Simulation summary

monoclinic Ga2O3, defect pair of a lithium-for-gallium substitution and hydrogen at an interstitial site, most favourable atomic arrangement for each defect charge
functional: DFT-r2SCAN
remark: not checked against measurements
minimum eigenvalue of the elastic dipole tensor P(q = -1), electron chemical potential at the VBM (positive for a defect that expands the host): -0.6 eV
intermediate principal component of the defect elastic dipole in charge state -1, Fermi energy at the valence-band maximum, positive for a defect that expands the host: 1.4 eV
maximum eigenvalue of the elastic dipole tensor Pij for q = -1 and EF = E_VBM (positive = expansive): 3.9 eV

baddeleyite-type HfO2, defect pair of a carbon-for-oxygen substitution and a carbon-for-oxygen substitution, most favourable atomic arrangement for each defect charge
functional: DFT-r2SCAN
remark: the supercell may bias an open shell's anisotropy; not checked against measurements
minimum eigenvalue of the elastic dipole tensor P(q = +1), electron chemical potential at the VBM (positive for a defect that expands the host): -2.1 eV
intermediate principal component of the defect elastic dipole in charge state +1, Fermi energy at the valence-band maximum, positive for a defect that expands the host: 1.7 eV
maximum eigenvalue of the elastic dipole tensor Pij for q = +1 and EF = E_VBM (positive = expansive): 8.0 eV

β-Si3N4 (P6_3/m, #176), defect pair of a germanium-for-silicon substitution and hydrogen at an interstitial site, most favourable atomic arrangement for each defect charge
functional: DD-r2SCAN
remark: not checked against measurements
minimum eigenvalue of the elastic dipole tensor P(q = +1), electron chemical potential at the VBM (positive for a defect that expands the host): 8.5 eV
intermediate principal component of the defect elastic dipole in charge state +1, Fermi energy at the valence-band maximum, positive for a defect that expands the host: 9.6 eV
maximum eigenvalue of the elastic dipole tensor Pij for q = +1 and EF = E_VBM (positive = expansive): 11.1 eV

Ga1 In1 O4 Zn1 (P2/m, #10), boron at an interstitial site, cation-ordered cell, lowest-energy image of the migration path
functional: DFT-PBEsol
remark: a rival form or path lies close; not checked against measurements
minimum eigenvalue of the elastic dipole tensor P(q = +3), electron chemical potential at the VBM (positive for a defect that expands the host): 6.4 eV
intermediate principal component of the defect elastic dipole in charge state +3, Fermi energy at the valence-band maximum, positive for a defect that expands the host: 13.0 eV
maximum eigenvalue of the elastic dipole tensor Pij for q = +3 and EF = E_VBM (positive = expansive): 33.1 eV

α-quartz SiO2, defect pair of an arsenic-for-silicon substitution and a fluorine-for-oxygen substitution, most favourable atomic arrangement for each defect charge
functional: DD-r2SCAN
remark: not checked against measurements
minimum eigenvalue of the elastic dipole tensor P(q = -2), electron chemical potential at the VBM (positive for a defect that expands the host): -2.7 eV
intermediate principal component of the defect elastic dipole in charge state -2, Fermi energy at the valence-band maximum, positive for a defect that expands the host: 1.0 eV
maximum eigenvalue of the elastic dipole tensor Pij for q = -2 and EF = E_VBM (positive = expansive): 8.4 eV

α-Al2O3 (R-3c), Ta on Al's site, in its lowest form at each charge
functional: DFT-HSE06
remark: the supercell may bias an open shell's anisotropy; not checked against measurements
lowest principal elastic dipole moment at charge 0 (positive sign: defect expands the lattice): 15.9 eV
second-largest principal component of the elastic dipole tensor for charge state 0 (positive if the defect expands the lattice): 17.9 eV
highest principal component of the elastic dipole tensor, P_max (charge state 0, positive for expansion of the host): 17.9 eV

baddeleyite (ZrO2), iron-for-zirconium substitution, most favourable atomic arrangement for each defect charge
functional: DFT-r2SCAN
remark: the supercell may bias an open shell's anisotropy; not checked against measurements
minimum eigenvalue of the elastic dipole tensor P(q = -2), electron chemical potential at the VBM (positive for a defect that expands the host): -1.8 eV
intermediate principal component of the defect elastic dipole in charge state -2, Fermi energy at the valence-band maximum, positive for a defect that expands the host: -0.2 eV
maximum eigenvalue of the elastic dipole tensor Pij for q = -2 and EF = E_VBM (positive = expansive): 7.7 eV

L12 Al3Sc, magnesium-for-aluminum substitution
functional: DFT-PBEsol
remark: not checked against measurements
minimum principal component of the elastic dipole tensor (positive = expansive): 3.1 eV
P2, elastic dipole tensor eigenvalue with P1 ≤ P2 ≤ P3 (positive for expansion): 3.4 eV
largest principal value of the elastic dipole tensor (positive for lattice expansion): 3.4 eV